compound  method  remark  result
decomposition of adsorbed SiH2N(C(CH3)(NCH3))(CH3) to adsorbed SiHN(C(CH3)(NCH3))(CH3) and adsorbed H over Ir(111)  harmonic transition-state theory on r2SCAN+rVV10//rev-vdW-DF2  the same calculation in rev-vdW-DF2 missed its lab check on barriers; the saddle is mainly another motion than the bond's breaking  decadic logarithm of the forward rate coefficient in s⁻¹ at 200 °C 13.0; decadic logarithm of the forward rate coefficient in s⁻¹ at 300 °C 13.0; decadic logarithm of the forward rate coefficient in s⁻¹ at 400 °C 13.0; 300 °C reverse rate constant per site at unit coverages, log10(k/s⁻¹) 3.6
reaction Ti(N(CH3)2)2Cl2* + Al(N(CH3)2)2* → Al(N(CH3)2)2Cl* + Ti(N(CH3)2)2Cl* on Al-terminated γ-TiAl(110)  harmonic transition-state theory on RPBE//rev-vdW-DF2  may include the slab's own magnetism; close to its periodic image, so may depend on the cell's size; a lower minimum lies just before the saddle  log10 of the forward rate coefficient in s⁻¹ per surface site at 200 °C, for unit coverages of the reactants 6.1; log10 of the forward rate coefficient in s⁻¹ per surface site at 300 °C, for unit coverages of the reactants 7.3; log10 of the forward rate coefficient in s⁻¹ per surface site at 400 °C, for unit coverages of the reactants 8.2
CHOH* fragmentation step giving CH* + OH* on an Mo(321) slab  harmonic transition-state theory on r2SCAN+rVV10//rev-vdW-DF2  the same calculation in rev-vdW-DF2 missed its lab check on barriers  decadic logarithm of the forward rate coefficient in s⁻¹ at 200 °C 12.0; decadic logarithm of the forward rate coefficient in s⁻¹ at 300 °C 12.3; decadic logarithm of the forward rate coefficient in s⁻¹ at 400 °C 12.5; 300 °C reverse rate constant per site at unit coverages, log10(k/s⁻¹) -11.2
surface reaction CH2CH_ads → C2H2_ads + H_ads on single-crystal Co(0001)  harmonic transition-state theory on optB88-vdW//rev-vdW-DF2  the same calculation in rev-vdW-DF2 missed its lab check on barriers  decadic logarithm of the forward rate coefficient in s⁻¹ at 200 °C 10.6; decadic logarithm of the forward rate coefficient in s⁻¹ at 300 °C 11.0; decadic logarithm of the forward rate coefficient in s⁻¹ at 400 °C 11.2; 300 °C reverse rate constant per site at unit coverages, log10(k/s⁻¹) 4.5
the reaction Co(NO)* → Co* + NO* on Al/Co-terminated CoAl(110)  harmonic transition-state theory on rev-vdW-DF2  this method missed its lab check on barriers; the saddle has no imaginary mode on a rigid slab; an earlier saddle may be higher  decadic logarithm of the forward rate coefficient in s⁻¹ at 200 °C 9.4; decadic logarithm of the forward rate coefficient in s⁻¹ at 300 °C 9.9; decadic logarithm of the forward rate coefficient in s⁻¹ at 400 °C 10.2
splitting of chemisorbed SiHI into adsorbed SiH and an iodine adatom on Si-terminated C54-type TiSi2(111)  harmonic transition-state theory on optB88-vdW//rev-vdW-DF2  the same calculation in rev-vdW-DF2 missed its lab check on barriers  decadic logarithm of the forward rate coefficient in s⁻¹ at 200 °C 8.6; decadic logarithm of the forward rate coefficient in s⁻¹ at 300 °C 9.3; decadic logarithm of the forward rate coefficient in s⁻¹ at 400 °C 9.9; 300 °C reverse rate constant per site at unit coverages, log10(k/s⁻¹) 9.2
reaction Ni(CH2CHCH2)(Cp)* → Ni(cyclo[CCHCHCHCH])(CH2CHCH2)* + H* on Ni-terminated δ-Ni2Si(100) (axes b < a < c)  harmonic transition-state theory on RPBE//rev-vdW-DF2  close to its periodic image, so may depend on the cell's size; the barrier may be too low, as DFT didn't follow the whole path  decadic logarithm of the forward rate coefficient in s⁻¹ at 200 °C -1.9; decadic logarithm of the forward rate coefficient in s⁻¹ at 300 °C 0.8; decadic logarithm of the forward rate coefficient in s⁻¹ at 400 °C 2.7; 300 °C reverse rate constant per site at unit coverages, log10(k/s⁻¹) -0.1; log10 of the reactive sticking coefficient at 300 °C -6.8
the reaction CH3CH(CH)CH3* → CH3CH(C)CH3* + H* on Al/Ni-terminated NiAl(110)  harmonic transition-state theory on rev-vdW-DF2  this method missed its lab check on barriers  decadic logarithm of the forward rate coefficient in s⁻¹ at 200 °C 10.7; decadic logarithm of the forward rate coefficient in s⁻¹ at 300 °C 11.2; decadic logarithm of the forward rate coefficient in s⁻¹ at 400 °C 11.5; 300 °C reverse rate constant per site at unit coverages, log10(k/s⁻¹) 7.5
the reaction Ti(NH3)CpCl2* → Ti(NH2)CpCl2* + H* on N/Ti-terminated TiN(100)  harmonic transition-state theory on r2SCAN+rVV10//rev-vdW-DF2  the same calculation in rev-vdW-DF2 missed its lab check on barriers  decadic logarithm of the forward rate coefficient in s⁻¹ at 200 °C 4.3; decadic logarithm of the forward rate coefficient in s⁻¹ at 300 °C 5.6; decadic logarithm of the forward rate coefficient in s⁻¹ at 400 °C 6.5; 300 °C reverse rate constant per site at unit coverages, log10(k/s⁻¹) -1.6
reaction HI* + O* → OH* + I* on Ru/Si-terminated CsCl-type RuSi(110)  harmonic transition-state theory on rev-vdW-DF2  this method missed its lab check on barriers; no saddle was found on the path  log10 of the forward rate coefficient in s⁻¹ per surface site at 200 °C, for unit coverages of the reactants 13.0; log10 of the forward rate coefficient in s⁻¹ per surface site at 300 °C, for unit coverages of the reactants 13.1; log10 of the forward rate coefficient in s⁻¹ per surface site at 400 °C, for unit coverages of the reactants 13.1; 300 °C reverse rate constant per site at unit coverages, log10(k/s⁻¹) 3.1
chlorine loss from Al(CH3CH(CH2)CH3)3Cl* to give Al(CH3CH(CH2)CH3)3* and Cl* on aluminum-terminated θ-CuAl2(001)  harmonic transition-state theory on r2SCAN+rVV10//rev-vdW-DF2  the same calculation in rev-vdW-DF2 missed its lab check on barriers; no saddle was found on the path  decadic logarithm of the forward rate coefficient in s⁻¹ at 200 °C 8.4; decadic logarithm of the forward rate coefficient in s⁻¹ at 300 °C 9.5; decadic logarithm of the forward rate coefficient in s⁻¹ at 400 °C 10.3; 300 °C reverse rate constant per site at unit coverages, log10(k/s⁻¹) 9.4
loss of one I atom from adsorbed Al(C2H5)3I to the Al/Sc-terminated Al3Sc(111) surface, leaving Al(C2H5)3* and I*  harmonic transition-state theory on r2SCAN+rVV10//rev-vdW-DF2  the same calculation in rev-vdW-DF2 missed its lab check on barriers  decadic logarithm of the forward rate coefficient in s⁻¹ at 200 °C 10.9; decadic logarithm of the forward rate coefficient in s⁻¹ at 300 °C 11.1; decadic logarithm of the forward rate coefficient in s⁻¹ at 400 °C 11.2; 300 °C reverse rate constant per site at unit coverages, log10(k/s⁻¹) 7.5
step in which adsorbed N2H4 and adsorbed Cl react to give adsorbed NH2NH and adsorbed HCl on W(110)  harmonic transition-state theory on RPBE//rev-vdW-DF2  -  log10 of the forward rate coefficient in s⁻¹ per surface site at 200 °C, for unit coverages of the reactants -0.9; log10 of the forward rate coefficient in s⁻¹ per surface site at 300 °C, for unit coverages of the reactants 1.6; log10 of the forward rate coefficient in s⁻¹ per surface site at 400 °C, for unit coverages of the reactants 3.4; 300 °C reverse rate constant per site at unit coverages, log10(k/s⁻¹) 7.8
dissociative splitting of N2(ads) to 2 N(ads) over Si-terminated CoSi2 (111)  harmonic transition-state theory on RPBE//rev-vdW-DF2  the surface itself rearranges; a much lower path may exist  decadic logarithm of the forward rate coefficient in s⁻¹ at 200 °C -22.0; decadic logarithm of the forward rate coefficient in s⁻¹ at 300 °C -16.6; decadic logarithm of the forward rate coefficient in s⁻¹ at 400 °C -12.8; 300 °C reverse rate constant per site at unit coverages, log10(k/s⁻¹) 3.8; log10 of the reactive sticking coefficient at 300 °C -30.1
the reaction Ta((CH3)3CN)(NH2)* → Ta((CH3)3CN)* + NH2* on N-terminated ε-TaN(10-11)  harmonic transition-state theory on rev-vdW-DF2  this method missed its lab check on barriers  decadic logarithm of the forward rate coefficient in s⁻¹ at 200 °C 2.8; decadic logarithm of the forward rate coefficient in s⁻¹ at 300 °C 4.6; decadic logarithm of the forward rate coefficient in s⁻¹ at 400 °C 5.9; 300 °C reverse rate constant per site at unit coverages, log10(k/s⁻¹) 6.8
cyclo[CCHCHCHCH]* + * → cyclo[CCCHCHCH]* + H* over Ru(10-11)  harmonic transition-state theory on RPBE//rev-vdW-DF2  -  decadic logarithm of the forward rate coefficient in s⁻¹ at 200 °C 8.0; decadic logarithm of the forward rate coefficient in s⁻¹ at 300 °C 8.9; decadic logarithm of the forward rate coefficient in s⁻¹ at 400 °C 9.6; 300 °C reverse rate constant per site at unit coverages, log10(k/s⁻¹) 7.4